First-principles data

formula, space group, case, observed, theory, remark, result
La₂Fe₃, P3̄m1, "(101̄0) facet, 3.5 Å slab", -, MS-PBEl, doubtful: it includes the strain energy of another functional's geometry, γ_surf 1.24 J/m2
MgMoN₂, P6₃/mmc, "point defect Sn_{Mo}, 1 of 8 replaced", -, r2SCAN, -, energy of substitution 6.33 eV
IrCo4Pt, P-3m1, "(10-10) surface, 6.8 Å film", -, HSE06, -, work function 4.66 eV
Ni2CuIn, I4/mmm, -, -, SevenNet-0 (machine-learned potential), -, ΔEf -0.08 eV per atom
epsilon-Fe₅Al₈, -, "point defect Pd_{Fe} (12-fold site), 1 of 10 replaced", -, LDA, -, density of states N(E) averaged over approximately EF ± 0.4 eV 0.575 states/eV per atom; spin polarisation of the electronic states near the Fermi level -46.01 %; net spin magnetisation per cell 12.17 Bohr magnetons; maximum spin magnetic moment on a single atom 1.734 Bohr magnetons
Pd₅Sn, -, "film, in (110) orientation,, slab thickness ca. 9 Å, Miller indices {111} referred to the underlying cubic lattice", -, HSE06, -, density of states N(E) averaged over approximately EF ± 0.2 eV 0.387 states/eV per atom
Sc5SnBi4, I4/m, "As substituting for Bi, 1 in 12", -, LDA, -, density of states N(E) averaged over approximately EF ± 0.4 eV 0.378 states/eV per atom
Mg₂Cd₂SeTe₃, Pm, -, -, r2SCAN, -, ΔEf -0.87 eV per atom
MnFe₂Ni₂, P4/mmm, "(110) facet, 5.2 Å slab", -, MACE-MPA-0 (machine-learned potential), -, γ_surf 2.35 J/m2
Hf6GaP2, P-62m, "(10-10) surface, 12.3 Å film", -, HSE06, doubtful: it includes the strain energy of another functional's geometry, γ_surf 1.92 J/m2
CrAu6In, P4/mmm, "Fe substituting for Cr, 1 in 4", -, HSE06, "not the ground state; doubtful: the run may have ended in a false, metastable or unconverged electronic or spin state", density of states N(E) averaged over approximately EF ± 0.4 eV 0.301 states/eV per atom; spin polarisation of the electronic states near the Fermi level 0.69 %
BaPdSn₃, I4mm, "(100) facet, 4.9 Å slab", -, BEEF-vdW, -, density of states N(E) averaged over approximately EF ± 0.2 eV 0.857 states/eV per atom
TiPtS2Se2, Pm, "neutral Pt-on-Se antisite (next to 1 Pt and 2 Ti), 24-atom cell, from the pure elements", -, rVV10, -, defect formation enthalpy ΔHf 1.27 eV
diplatinum silicide (Pt₂Si), I4/mmm, -, "a = 3.933, c = 5.91 Å (α, ZrH2 type, at 34 at.% Si)", r2SCAN, -, unit-cell parameter a 3.933 angstrom; unit-cell parameter c 5.995 angstrom
Mn₃P, Cmcm, "(001) facet, 6.9 Å slab", -, HSE06, not the ground state, magnetization M 2.98 μB per atom
ScAlO3, P21/m, -, "ScAlO3 (perovskite, Pnma): shear modulus = 140 GPa (isotropic aggregate), longitudinal speed of sound = 10.08 km/s (isotropic aggregate value), transverse speed of sound = 5.72 km/s (isotropic aggregate value)", PBEsol, -, shear modulus (VRH average) 72.77 GPa; E_VRH 188.6 GPa; Hill-averaged Poisson ratio 0.296; vL (polycrystal) 8.627 km/s; transverse sound velocity vt of the polycrystalline aggregate 4.644 km/s